Relaxed structures from a DFT study of the gas-phase protolysis SiCl(CH3)3 + PH3 → CH3SiCl(CH3)PH2 + CH4

They can include metastable forms and fragments. Learned potentials proposed many of the starting structures.

A free molecule (2 C, 1 Cl, 8 H, 1 P and 1 Si atoms, singlet), relaxed in ωB97X-D3(BJ):
13
pbc="F F F"
C 0.058 -0.275 1.738
H 0.58 0.63 2.089
H 0.622 -1.155 2.082
H -0.94 -0.305 2.202
Si -0.086 -0.259 -0.115
C -1.061 1.196 -0.739
H -0.568 2.139 -0.45
H -2.077 1.189 -0.315
H -1.147 1.172 -1.836
P 1.96 -0.225 -1.019
H 1.503 -0.569 -2.317
H 2.257 -1.56 -0.644
Cl -1.101 -1.978 -0.677
